Computed values

compound, symmetry, functional, crystallographic density D_x [g cm⁻³], decomposition energy ΔE_d (compound minus competing phases) [meV atom⁻¹], cohesive energy per atom [eV per atom]
In4MgPbTe4I4, P3m1, r²SCAN+rVV10, 5.50, 10, 2.90